Simulation summary

r2SCAN gives TiTaPt2 (Cmmm) a ⟨V$_{Bader}$⟩(Ti) of 9.9 Å³, a ⟨V$_{Bader}$⟩(Ta) of 13.6 Å³ and a ⟨V$_{Bader}$⟩(Pt) of 19.8 Å³.
r2SCAN gives tetragonal TiNi$_{4}$Zn$_{5}$ (#123) a ⟨V$_{Bader}$⟩(Ti) of 12.1 Å³, a ⟨V$_{Bader}$⟩(Ni) of 12.1 Å³ and a ⟨V$_{Bader}$⟩(Zn) of 12.5 Å³.